First-principles data

Compound & System & Theory & Remark & Result \\
\hline
dissociative electron capture by gaseous ReI5 to give ReI4 + I⁻ & - & PBE0-D3(BJ)//ωB97X-D3(BJ) & not checked against measurements & thermochemical threshold energy at 0 K -1.42 eV \\
Ge(100)-(2×1) with 0.5 ML OH and 0.5 ML H (one of each on every dimer, OH all on one side of the row) & band of the Ge-O stretch of O bonded to Ge and Si (mixed with the Si-O stretch of O bonded to Ge and Si; one mode per cell) at the reacting site after the step O-H* + SiMe3(NMe2) → O-SiMe3* + HNMe2, 1.3 nm² cell & r²SCAN+rVV10 & the product may have lower forms & harmonic wavenumber 504 cm-1; harmonic wavenumber with D in place of H 475 cm-1 \\
the reaction MoF2* → MoF* + F* on Si-terminated hexagonal MoSi2(10-11) & - & r²SCAN+rVV10//rev-vdW-DF2 & the same calculation in rev-vdW-DF2 missed its lab check; the saddle has no imaginary mode on a rigid slab; the surface itself rearranges; the saddle is mainly another motion than the bond's breaking & activation barrier from the adsorbed reactant 0.57 eV \\
3C-carborundum & interstitial As atom, charge +5, no free-carrier scattering & r²SCAN + T-matrix and Boltzmann transport & this method missed its lab check on dopants that give free carriers; the defect's scattering is probably a little low; may not be converged in the phonon mesh & lattice thermal conductivity at 300 K (1e17 defects/cm³) 503 W/(m K); lattice thermal conductivity at 300 K (1e18 defects/cm³) 484 W/(m K); lattice thermal conductivity at 300 K (1e19 defects/cm³) 377 W/(m K); lattice thermal conductivity at 300 K (1e20 defects/cm³) 192 W/(m K) \\
α-cristobalite SiO2(101) slab with single (Q3) silanols at a coverage of 4.9 nm⁻² & C atom (in C4H12N2Si; bonded to 3 H and N; one of 4 alike) of the adsorbed product of the step O-SiH(NMe2)2* + H → O-Si(NMe2)2* + H2 (earlier: SiH(NMe2)3 binds at O-H and loses NMe2 as HNMe2), coverage 0.61 per nm² & HSE06 ΔSCF on r²SCAN+rVV10 geometries & not checked against measurements; the product may have lower forms & core-level C 1s binding-energy shift (relative to C bonded to 3 H and N in gaseous SiH(NMe2)3) 0.03 eV \\
the reaction Me-amd* + N2H4* → HMe-amd* + NH2NH* on Ru(0001) & HMe-amd: N,N'-dimethylacetamidine, Me-amd: N,N'-dimethylacetamidinate & harmonic transition-state theory on RPBE//rev-vdW-DF2 & - & log10 of the forward rate constant in s⁻¹ (200 °C, per site at unit coverages) 4.5; log10 of the forward rate constant in s⁻¹ (300 °C, per site at unit coverages) 5.7; log10 of the forward rate constant in s⁻¹ (400 °C, per site at unit coverages) 6.6; log10 of the backward rate constant in s⁻¹ (300 °C, per site at unit coverages) 5.9 \\
interstitial O in amorphous In-Ga-Zn oxide (In:Ga:Zn = 1:1:4) & at a site where it rests at charge 0 as a peroxide ion, with O bonded to Zn at 2.00 Å, In at 2.23 Å, and O bonded to Zn at 1.97 Å, Zn at 1.98 Å, Fermi level at the conduction band minimum, against ½O2 & r2SCAN & a learned potential made the glass; not checked against measurements, and a related check on crystals missed; a single hole may be bound too weakly; one site in one model; includes a lasting rearrangement of the glass; a lower form of another sort isn't counted & formation energy (charge -1) -0.13 eV \\
abstraction SiHCl3(g) + CH3(g) → SiHCl2(g) + CH3Cl(g) & - & transition-state theory with Eckart tunneling on ωB97M-V//ωB97X-D3(BJ) & - & log10 of the rate constant in cm³ molecule⁻¹ s⁻¹ (100 °C, high-pressure limit) -31.8; log10 of the rate constant in cm³ molecule⁻¹ s⁻¹ (200 °C, high-pressure limit) -27.7; log10 of the rate constant in cm³ molecule⁻¹ s⁻¹ (300 °C, high-pressure limit) -25.0; log10 of the rate constant in cm³ molecule⁻¹ s⁻¹ (400 °C, high-pressure limit) -23.1 \\